First-principles data

germanium-I, Ir_Ge, q = -1; r²SCAN (remark: rough, as its electronic state depends on the k-points); Ir displacement from the ideal lattice site: 0.18 angstrom